HSE06 on r2SCAN geometries gives SiGe (F-43m) with Zn on 6.25% of the Si sites (1.5×10²¹ cm⁻³) (ordered alloy, periodic array of neutral dopants, at the undoped r2SCAN lattice, no spin-orbit coupling) (remark: not checked against measurements) a valence band maximum relative to the Fermi level in the undoped crystal with the same hole density and a uniform neutralising background of 0.686 eV.
HSE06 ΔSCF on r2SCAN geometries predicts that selenium at the carbon position ($\mathrm{Se_{C}}$) in 4H-SiC in P6$_{3}$mc (4H polytype, charge 0, on the C site with 4 Si at 1.88 to 1.90 Å, atom: Se with 4 Si at 2.24 to 2.47 Å, part of the defect) (remark: such values missed their lab check, which had only other elements) has a Se 3d core-level binding energy shift relative to substitutional Se on the C site in charge state +2 of -1.34 eV.
rev-vdW-DF2 predicts that the reaction Ru(EtCp)(dmpd)* → Ru(cyclo[C(CH2CH3)CCHCHCH])(dmpd)* + H* on Ru(10-15) precovered with 5.9 O per nm² (1.69 nm² cell, dmpd: 2,4-dimethylpentadienyl) (remark: this method missed its lab check on clean surfaces' barriers; the layer rearranges into a higher form than its reference, and a lower one may exist; the search may have missed a lower arrangement of the layer) has a transition-state energy relative to the adsorbed reactant of 0.98 eV and a TS energy vs. gas-phase reactant of -2.14 eV.
r2SCAN+rVV10//rev-vdW-DF2 predicts that *NH$_{3}$ + *I → *NH$_{2}$ + *HI on Mo(111) (remark: the same calculation in rev-vdW-DF2 missed its lab check; the barrier may be too low, as DFT didn't follow the whole path; the saddle is mainly another motion than the bond's breaking) has an activation barrier with respect to the separately adsorbed reactants of 2.66 eV.